formula; space group; system; theory; remark; result; measured
intermetallic RuAl2; I4/mmm, tetragonal; -; vdW-DF2; -; volume per atom 14.9 Å³/atom; -
intermetallic LaMg2Zn2; C2/m, monoclinic; -; BEEF-vdW; -; DOS within ~0.2 eV of EF 0.740 states/eV per atom; -
hafnium silicide (Hf5Si); R32, rhombohedral; -; LDA+SOC; -; DOS within ~0.2 eV of EF 0.741 states/eV per atom; -
Ga2InB2N5; R3m, rhombohedral; P = 1.5 GPa; r2SCAN meta-GGA; -; "lattice parameter a 3.019 angstrom; unit-cell parameter c 37.55 angstrom; mass density 5.815 g/cm³; avg. NN distance rNN 1.728 angstrom; average distance from the N site to the atoms in its nearest-neighbour shell 1.822 angstrom"; -
CsAgAsCl6; C2; -; HSE06 hybrid DFT; -; volume per atom 34.7 Å³/atom; -
AlYO2S; P4mm, tetragonal; -; HSE06 hybrid DFT; without LO-TO splitting; highest-frequency Γ mode without LO–TO splitting 632 cm^-1; -
ordered GeSe0.5Te0.5; R3m, rhombohedral; -; DFT-LDA; -; "G_Hill 18.58 GPa; E_VRH 48.88 GPa; elastic tensor component C11 85.07 GPa; elastic tensor component C12 35.17 GPa; elastic tensor component C13 27.01 GPa"; -
stannite SnCdAg2S4; -; -; PET-MAD-S 1.6 (machine-learned potential); -; formation energy per atom -0.47 eV atom⁻¹; SnCdAg2S4 (phase not stated): formation enthalpy = -383.3 kJ/mol (298 K)